Calculated properties

Q: What does DFT (r2SCAN) give for As 3d core electrons in tetragonal LaIr2As2 (space group No. 129) (reference: arsenic, in space group 166)?
A: The Fermi-level-referenced binding energy (BE) is 41.30 eV, the BE shift is -0.40 eV, the core-level shift in the initial-state approximation is -0.24 eV and the core-hole screening contribution to the binding energy shift is -0.16 eV.

Task: estimate the DFT (r2SCAN) result for Sn 3d core electrons in hexagonal Ni3Sn (space group No. 194) (reference: white tin, in space group 141).
Answer: Fermi-level-referenced binding energy (BE) 484.95 eV, BE shift 0.05 eV, core-level shift in the initial-state approximation -0.22 eV and core-hole screening contribution to the binding energy shift 0.27 eV

Q: What does DFT (r2SCAN) give for Zr 3d core electrons in monoclinic Zr4Fe2In5 (space group No. 10) (reference: zirconium, in space group 194)?
A: The Fermi-level-referenced binding energy (BE) is 178.97 eV, the BE shift is 0.17 eV, the core-level shift in the initial-state approximation is 0.12 eV and the core-hole screening contribution to the binding energy shift is 0.06 eV.

Q: What does DFT (r2SCAN) give for Zr 3d core electrons in triclinic Zr7S12 (space group No. 2) (reference: zirconium, in space group 194)?
A: The Fermi-level-referenced binding energy (BE) is 180.19 eV, the BE shift is 1.39 eV, the core-level shift in the initial-state approximation is 1.40 eV and the core-hole screening contribution to the binding energy shift is -0.01 eV.

Q: What does DFT (r2SCAN) give for Ti 2p core electrons in cubic Ti7TaC8 (space group No. 225) (reference: titanium, in space group 194)?
A: The Fermi-level-referenced binding energy (BE) is 454.50 eV, the BE shift is 0.70 eV, the core-level shift in the initial-state approximation is 0.16 eV and the core-hole screening contribution to the binding energy shift is 0.54 eV.

Q: What does DFT (r2SCAN) give for the Ca 2p core level of Ca2Pm3Tl4 (space group P-3m1) (reference: calcium, in space group 225)?
A: The Fermi-level-referenced binding energy (BE) is 345.74 eV, the BE shift is -0.46 eV, the core-level shift in the initial-state approximation is -0.59 eV and the core-hole screening contribution to the binding energy shift is 0.13 eV.

Task: estimate the DFT (r2SCAN) result for S 2p core electrons in orthorhombic Ta2S (space group No. 57) (reference: 2H-TaS2, in space group 194).
Answer: Fermi-level-referenced binding energy (BE) 162.62 eV, BE shift 1.81 eV, core-level shift in the initial-state approximation 1.67 eV and core-hole screening contribution to the binding energy shift 0.14 eV

Q: What does hybrid DFT (HSE06) give for As 3d5/2 core electrons in tetragonal TaAs (tantalum monoarsenide) (space group No. 109) (remark: The crystal has few states at the Fermi level, so the lifted electron may raise that level in the supercell, and the energy with it. In r2SCAN such crystals' lines lay up to 0.8 eV above those with the electron taken out)?
A: The Fermi-level-referenced binding energy (BE) is 40.88 eV.